According to r2SCAN, KBa₃Ce₃PaAs₈ (space group R3̄m, No. 166) has a bulk modulus of 54 GPa. At the linear response in r²SCAN level, Au₂In₃ (space group P3̄m1, No. 164) shows an electron-phonon coupling λ of 0.79.